1. RbMn₂Cl₅ (space group Cmcm, orthorhombic): r²SCAN+U+rVV10 square root of the a-axis mean-square displacement of Cl at 298 K 0.145 angstrom, root-mean-square displacement of chlorine atoms along b at 298 K 0.129 angstrom, Cl c-axis RMS displacement at 298 K 0.134 angstrom
2. AgPtRhO₄ (space group Imma, orthorhombic): r2SCAN square root of the a-axis mean-square displacement of Rh at 298 K 0.062 angstrom, root-mean-square displacement of rhodium atoms along b at 298 K 0.064 angstrom, Rh c-axis RMS displacement at 298 K 0.064 angstrom, square root of the a-axis mean-square displacement of O at 298 K 0.077 angstrom, root-mean-square displacement of oxygen atoms along b at 298 K 0.076 angstrom, O c-axis RMS displacement at 298 K 0.078 angstrom
3. La3Ni4Ge4 (space group Immm): r2SCAN square root of the a-axis mean-square displacement of La at 298 K 0.086 angstrom, root-mean-square displacement of lanthanum atoms along b at 298 K 0.089 angstrom, La c-axis RMS displacement at 298 K 0.091 angstrom, square root of the a-axis mean-square displacement of Ni at 298 K 0.122 angstrom, root-mean-square displacement of nickel atoms along b at 298 K 0.114 angstrom, Ni c-axis RMS displacement at 298 K 0.091 angstrom
4. Ca₂PdO₄ (space group Pbam, orthorhombic): r2SCAN square root of the a-axis mean-square displacement of O at 298 K 0.075 angstrom, root-mean-square displacement of oxygen atoms along b at 298 K 0.078 angstrom, O c-axis RMS displacement at 298 K 0.071 angstrom
5. K2CuCl3 (space group Pnma): r²SCAN+rVV10 square root of the a-axis mean-square displacement of K at 298 K 0.144 angstrom, root-mean-square displacement of potassium atoms along b at 298 K 0.144 angstrom, K c-axis RMS displacement at 298 K 0.144 angstrom, square root of the a-axis mean-square displacement of Cu at 298 K 0.156 angstrom, root-mean-square displacement of copper atoms along b at 298 K 0.166 angstrom, Cu c-axis RMS displacement at 298 K 0.159 angstrom
6. YbHg₃ (space group P6₃/mmc, hexagonal): r2SCAN Yb c-axis RMS displacement at 298 K 0.129 angstrom, u_rms of Yb perpendicular to c at 298 K 0.134 angstrom, Hg c-axis RMS displacement at 298 K 0.127 angstrom, u_rms of Hg perpendicular to c at 298 K 0.146 angstrom
7. erbium oxide fluoride (space group R3̄m, rhombohedral): r2SCAN Er c-axis RMS displacement at 298 K 0.062 angstrom, u_rms of Er perpendicular to c at 298 K 0.061 angstrom, O c-axis RMS displacement at 298 K 0.073 angstrom, u_rms of O perpendicular to c at 298 K 0.070 angstrom, F c-axis RMS displacement at 298 K 0.083 angstrom, u_rms of F perpendicular to c at 298 K 0.087 angstrom
8. rubidium calcium fluorocarbonate (space group P6̄2m, hexagonal): r2SCAN Rb c-axis RMS displacement at 298 K 0.120 angstrom, u_rms of Rb perpendicular to c at 298 K 0.138 angstrom, Ca c-axis RMS displacement at 298 K 0.088 angstrom, u_rms of Ca perpendicular to c at 298 K 0.091 angstrom, C c-axis RMS displacement at 298 K 0.127 angstrom, u_rms of C perpendicular to c at 298 K 0.089 angstrom
9. CaCu2O4 (space group Pmna): r2SCAN square root of the a-axis mean-square displacement of O at 298 K 0.074 angstrom, root-mean-square displacement of oxygen atoms along b at 298 K 0.100 angstrom, O c-axis RMS displacement at 298 K 0.093 angstrom
10. Cu2SiTe2Se (space group Cmc21): r2SCAN square root of the a-axis mean-square displacement of Cu at 298 K 0.127 angstrom, root-mean-square displacement of copper atoms along b at 298 K 0.127 angstrom, Cu c-axis RMS displacement at 298 K 0.122 angstrom, square root of the a-axis mean-square displacement of Si at 298 K 0.095 angstrom, root-mean-square displacement of silicon atoms along b at 298 K 0.097 angstrom, Si c-axis RMS displacement at 298 K 0.098 angstrom
11. Ac₂(CN₂)S₂ (space group C2/m, monoclinic): r2SCAN square root of the a-axis mean-square displacement of N at 298 K 0.086 angstrom, root-mean-square displacement of nitrogen atoms along b at 298 K 0.112 angstrom, N c-axis RMS displacement at 298 K 0.103 angstrom, square root of the a-axis mean-square displacement of S at 298 K 0.087 angstrom, root-mean-square displacement of sulfur atoms along b at 298 K 0.103 angstrom, S c-axis RMS displacement at 298 K 0.102 angstrom
12. Cs₂Ba₂US₆ (space group C2/m, monoclinic): r²SCAN+rVV10 square root of the a-axis mean-square displacement of Cs at 298 K 0.176 angstrom, root-mean-square displacement of cesium atoms along b at 298 K 0.176 angstrom, Cs c-axis RMS displacement at 298 K 0.132 angstrom, square root of the a-axis mean-square displacement of Ba at 298 K 0.103 angstrom, root-mean-square displacement of barium atoms along b at 298 K 0.105 angstrom, Ba c-axis RMS displacement at 298 K 0.163 angstrom
13. ScOBr (space group Pmmn): r²SCAN+rVV10 square root of the a-axis mean-square displacement of Br at 298 K 0.094 angstrom, root-mean-square displacement of bromine atoms along b at 298 K 0.204 angstrom, Br c-axis RMS displacement at 298 K 0.103 angstrom
14. MnTa₂Se₄ (space group C2/m, monoclinic): r2SCAN square root of the a-axis mean-square displacement of Mn at 298 K 0.111 angstrom, root-mean-square displacement of manganese atoms along b at 298 K 0.123 angstrom, Mn c-axis RMS displacement at 298 K 0.104 angstrom, square root of the a-axis mean-square displacement of Ta at 298 K 0.069 angstrom, root-mean-square displacement of tantalum atoms along b at 298 K 0.073 angstrom, Ta c-axis RMS displacement at 298 K 0.065 angstrom
15. Mg₃VO₄ (space group P2/c, monoclinic): r²SCAN+U square root of the a-axis mean-square displacement of Mg at 298 K 0.063 angstrom, root-mean-square displacement of magnesium atoms along b at 298 K 0.064 angstrom, Mg c-axis RMS displacement at 298 K 0.063 angstrom, square root of the a-axis mean-square displacement of V at 298 K 0.053 angstrom, root-mean-square displacement of vanadium atoms along b at 298 K 0.054 angstrom, V c-axis RMS displacement at 298 K 0.057 angstrom
16. Li7SbO6 (space group R3): r2SCAN Li c-axis RMS displacement at 298 K 0.110 angstrom, u_rms of Li perpendicular to c at 298 K 0.104 angstrom, Sb c-axis RMS displacement at 298 K 0.056 angstrom, u_rms of Sb perpendicular to c at 298 K 0.059 angstrom, O c-axis RMS displacement at 298 K 0.081 angstrom, u_rms of O perpendicular to c at 298 K 0.079 angstrom
17. AlVO4 (space group P-1): r2SCAN square root of the a-axis mean-square displacement of Al at 298 K 0.067 angstrom, root-mean-square displacement of aluminum atoms along b at 298 K 0.066 angstrom, Al c-axis RMS displacement at 298 K 0.069 angstrom, square root of the a-axis mean-square displacement of V at 298 K 0.059 angstrom, root-mean-square displacement of vanadium atoms along b at 298 K 0.063 angstrom, V c-axis RMS displacement at 298 K 0.063 angstrom
18. Cs₂KVF₆ (space group R3̄m, rhombohedral): r²SCAN+U Cs c-axis RMS displacement at 298 K 0.136 angstrom, u_rms of Cs perpendicular to c at 298 K 0.134 angstrom, K c-axis RMS displacement at 298 K 0.110 angstrom, u_rms of K perpendicular to c at 298 K 0.110 angstrom, V c-axis RMS displacement at 298 K 0.094 angstrom, u_rms of V perpendicular to c at 298 K 0.093 angstrom
19. La5V2O12 (space group C2): r²SCAN+U square root of the a-axis mean-square displacement of O at 298 K 0.084 angstrom, root-mean-square displacement of oxygen atoms along b at 298 K 0.091 angstrom, O c-axis RMS displacement at 298 K 0.094 angstrom
20. YPd2Si2 (space group I4/mmm): r2SCAN Y c-axis RMS displacement at 298 K 0.078 angstrom, u_rms of Y perpendicular to c at 298 K 0.077 angstrom, Pd c-axis RMS displacement at 298 K 0.082 angstrom, u_rms of Pd perpendicular to c at 298 K 0.077 angstrom, Si c-axis RMS displacement at 298 K 0.074 angstrom, u_rms of Si perpendicular to c at 298 K 0.077 angstrom
21. triclinic distrontium divanadate: r2SCAN square root of the a-axis mean-square displacement of O at 298 K 0.116 angstrom, root-mean-square displacement of oxygen atoms along b at 298 K 0.116 angstrom, O c-axis RMS displacement at 298 K 0.112 angstrom
22. Nd₃CuSiS₇ (space group P6₃, hexagonal): r2SCAN S c-axis RMS displacement at 298 K 0.089 angstrom, u_rms of S perpendicular to c at 298 K 0.086 angstrom
23. CaAl₂As₂ (space group R3̄m, rhombohedral): r2SCAN Ca c-axis RMS displacement at 298 K 0.104 angstrom, u_rms of Ca perpendicular to c at 298 K 0.094 angstrom, Al c-axis RMS displacement at 298 K 0.088 angstrom, u_rms of Al perpendicular to c at 298 K 0.094 angstrom, As c-axis RMS displacement at 298 K 0.094 angstrom, u_rms of As perpendicular to c at 298 K 0.080 angstrom
24. BaMgSbF (space group P4/nmm, tetragonal): r²SCAN+rVV10 F c-axis RMS displacement at 298 K 0.120 angstrom, u_rms of F perpendicular to c at 298 K 0.116 angstrom
25. Cs₂CoO₃ (space group Cmce, orthorhombic): r²SCAN+U square root of the a-axis mean-square displacement of Cs at 298 K 0.126 angstrom, root-mean-square displacement of cesium atoms along b at 298 K 0.148 angstrom, Cs c-axis RMS displacement at 298 K 0.150 angstrom, square root of the a-axis mean-square displacement of Co at 298 K 0.086 angstrom, root-mean-square displacement of cobalt atoms along b at 298 K 0.114 angstrom, Co c-axis RMS displacement at 298 K 0.100 angstrom
26. SrFe2(P2O7)2 (space group P-1): r²SCAN+U square root of the a-axis mean-square displacement of Sr at 298 K 0.149 angstrom, root-mean-square displacement of strontium atoms along b at 298 K 0.090 angstrom, Sr c-axis RMS displacement at 298 K 0.123 angstrom, square root of the a-axis mean-square displacement of Fe at 298 K 0.072 angstrom, root-mean-square displacement of iron atoms along b at 298 K 0.072 angstrom, Fe c-axis RMS displacement at 298 K 0.075 angstrom
27. SrMn₃(P₂O₇)₂ (space group P2₁/c, monoclinic): r²SCAN+U square root of the a-axis mean-square displacement of Sr at 298 K 0.084 angstrom, root-mean-square displacement of strontium atoms along b at 298 K 0.104 angstrom, Sr c-axis RMS displacement at 298 K 0.088 angstrom, square root of the a-axis mean-square displacement of Mn at 298 K 0.083 angstrom, root-mean-square displacement of manganese atoms along b at 298 K 0.085 angstrom, Mn c-axis RMS displacement at 298 K 0.086 angstrom
28. SrAgScS₃ (space group P2₁/m, monoclinic): r2SCAN square root of the a-axis mean-square displacement of Sc at 298 K 0.094 angstrom, root-mean-square displacement of scandium atoms along b at 298 K 0.089 angstrom, Sc c-axis RMS displacement at 298 K 0.094 angstrom, square root of the a-axis mean-square displacement of S at 298 K 0.110 angstrom, root-mean-square displacement of sulfur atoms along b at 298 K 0.093 angstrom, S c-axis RMS displacement at 298 K 0.096 angstrom
29. Sr₃CaCoO₆ (space group R3̄c, rhombohedral): r²SCAN+U Sr c-axis RMS displacement at 298 K 0.075 angstrom, u_rms of Sr perpendicular to c at 298 K 0.073 angstrom, Ca c-axis RMS displacement at 298 K 0.061 angstrom, u_rms of Ca perpendicular to c at 298 K 0.075 angstrom, Co c-axis RMS displacement at 298 K 0.055 angstrom, u_rms of Co perpendicular to c at 298 K 0.058 angstrom
30. melilite-type Eu₂MnSi₂O₇: r²SCAN+U Eu c-axis RMS displacement at 298 K 0.091 angstrom, u_rms of Eu perpendicular to c at 298 K 0.097 angstrom, Mn c-axis RMS displacement at 298 K 0.103 angstrom, u_rms of Mn perpendicular to c at 298 K 0.083 angstrom, Si c-axis RMS displacement at 298 K 0.071 angstrom, u_rms of Si perpendicular to c at 298 K 0.081 angstrom
31. iron monoaluminide (space group P4/mmm, tetragonal): r2SCAN Fe c-axis RMS displacement at 298 K 0.094 angstrom, u_rms of Fe perpendicular to c at 298 K 0.085 angstrom, Al c-axis RMS displacement at 298 K 0.066 angstrom, u_rms of Al perpendicular to c at 298 K 0.095 angstrom
32. RbBi2Br7 (space group P-1): r²SCAN+rVV10 square root of the a-axis mean-square displacement of Br at 298 K 0.201 angstrom, root-mean-square displacement of bromine atoms along b at 298 K 0.211 angstrom, Br c-axis RMS displacement at 298 K 0.193 angstrom